Computed values

compound  case  method  remark  Bader charge of N (ground state) [e]
clean TiN(100) surface  N atom (in C4H13N2Si; bonded to 2 C and Si) of the adsorbed product of the step SiH(NMe2)3 → SiH(NMe2)2* + NMe2*, surface coverage 0.86 nm⁻²  r2SCAN on r2SCAN+rVV10 geometries  the program warned about the relaxation's electronic state; the product may have lower forms  -1.53